| Formula | Symmetry | System | Functional | Remark | Result |
|---|---|---|---|---|---|
| elementary reaction cyclo[CH(SiI)CHCHCHCH]_ads → cyclo[CH(Si)CHCHCHCH]_ads + I_ads over Si/Ti-terminated C54-type TiSi2(131) (axis setting a < b < c) | - | - | harmonic transition-state theory on RPBE//rev-vdW-DF2 | - | log₁₀ of the forward rate constant k_f (s⁻¹) at 200 °C 8.6; log₁₀ of the forward rate constant k_f (s⁻¹) at 300 °C 9.2; log₁₀ of the forward rate constant k_f (s⁻¹) at 400 °C 9.7; log10(k_rev/s⁻¹) at 300 °C, per site at unit coverages -1.9 |
| gaseous Rh(C5Me5)(CO) | - | name: carbonyl(pentamethylcyclopentadienyl)rhodium | binary-encounter-Bethe (BEB) theory on G0W0 levels//ωB97X-D3(BJ) | not checked against measurements; a ground state's spin is unsure | electron-impact ionisation rate coefficient for Maxwellian electrons at kT = 2 eV 2.6e-15 m³/s; electron-impact ionisation rate coefficient for Maxwellian electrons at kT = 3 eV 1.3e-14 m³/s; electron-impact ionisation rate coefficient for Maxwellian electrons at kT = 5 eV 6.5e-14 m³/s; electron-impact ionisation rate coefficient for Maxwellian electrons at kT = 10 eV 2.9e-13 m³/s |
| AuSn | #194 | brittle cleavage parallel to the (0001) crystallographic plane, NiAs prototype, cleavage through the 1.40 Å interlayer gap, complementary Sn and Au terminations | PBEsol on rescaled r²SCAN geometries | not checked against measurements | sum of the unrelaxed surface energies of the two cleavage faces (γ_1 + γ_2) 2.24 J/m^2; critical stress σ_c for rigid cleavage, estimated at the r²SCAN peak-stress opening 13.2 GPa |
| a-In-Zn-O (cation ratio In:Zn = 1:5) | - | Zn atom (bonded to 4 O; 2.05 Å from the defect) at an O vacancy (charge +2; the missing O was bonded to 4 Zn; nearest metals Zn at 2.0 Å, Zn at 2.1 Å, Zn at 2.3 Å, Zn at 2.5 Å and Zn at 3.3 Å) | r2SCAN meta-GGA | such values missed their lab check; a learned potential made the glass; includes a lasting rearrangement of the glass | ⁶⁷Zn quadrupole coupling constant (C_Q) 18.0 MHz; electric-field-gradient (EFG) asymmetry η 0.72 |